Calculated properties

HSE06 hybrid DFT run on Ba2ZnP2 in Cmc21 finished: computed band gap Eg = 0.68 eV
BEEF-vdW run on CoPd3 in P4/nmm finished: net spin moment = 0.62 μB per atom [measured: CoPd3 (phase not stated): saturation moment per atom = 0.84 μB]
r2SCAN meta-GGA run on Mn2CrTiS6 in R3 (remark: not the ground state) finished: computed band gap Eg = 0.00 eV
r2SCAN meta-GGA run on Ca3In3Si2TaO14 in P321 finished: E_f = -2.78 eV per atom
PET-OMat-S (machine-learned potential) run on NbRu2Ag in P4/mmm finished: E_f = 0.14 eV per atom
r2SCAN meta-GGA run on MgMn7S4Se4 in P3m1 (remark: not the ground state) finished: net spin moment = 2.19 μB per atom
MACE-MPA-0 (machine-learned potential) run on K2MgCl2I2 in I4/mmm finished: lowest optical phonon frequency at Γ (imaginary shown as negative) = 41.00 1/cm
r2SCAN meta-GGA run on Mg3SnSe2Te2 in R3m finished: electron effective mass = 0.25 m₀
MACE-MPA-0 (machine-learned potential) run on TiNi2Si6 in P-3m1, -1% biaxial strain in the (0001) plane finished: volume = 14.3 Å³/atom
r2SCAN meta-GGA run on Y4P3Bi in Pm-3m finished: volume = 25.1 Å³/atom
MACE-MPA-0 (machine-learned potential) run on Fe4TiSi3 in P4/mmm (remark: without LO-TO splitting) finished: ω_max(Γ) = 357 1/cm
WC run on Ti7Ni in I4/mmm finished: average DOS within approximately ±0.2 eV of the Fermi level = 1.725 states/eV per atom
r2SCAN meta-GGA run on NaLiTa2O6 in R3, R3 order with 50% unlike pairs finished: volume = 12.2 Å³/atom
vdW-DF-cx run on Ti3Nb2C4 in C2/m, -3.6% biaxial strain in the (010) plane finished: average DOS within approximately ±0.2 eV of the Fermi level = 0.346 states/eV per atom
r2SCAN meta-GGA run on FeB-type HfSi finished: E_f = -0.86 eV per atom [measured: formation enthalpy = -34 kcal/mol, or -0.737 eV/atom (298 K, listed as formation energy)]
PET-OMAD-S (machine-learned potential) run on BaCaCdSb2 in Cmc21 finished: lowest optical phonon frequency at Γ (imaginary shown as negative) = 47.85 1/cm